Simulation summary

According to DFT (r2SCAN), Ba3AgBiO6 [R-3c] has a mean Bader basin volume V_Bader of Ag of 20.9 Å3, a mean Bader basin volume V_Bader of Ba of 24.0 Å3, a mean Bader basin volume V_Bader of Bi of 12.2 Å3 and a mean Bader basin volume V_Bader of O of 14.6 Å3. According to DFT (r2SCAN), ScPd4Ag [C2/m] has a C11 of 211 GPa, a C12 of 141 GPa, a C13 of 99.0 GPa, a C22 of 193 GPa, a C23 of 128 GPa and a C33 of 212 GPa.